Computed values

Interstitial Ar in Mo3Si in Pm-3n (most stable site, Ar next to 3 Mo and 2 Si) was studied in r2SCAN, where its shortest Ar-Mo distance equals 2.23 Å, its shortest Ar-Si distance equals 2.51 Å and its distance of Ar from the nearest ideal Mo site equals 1.73 Å.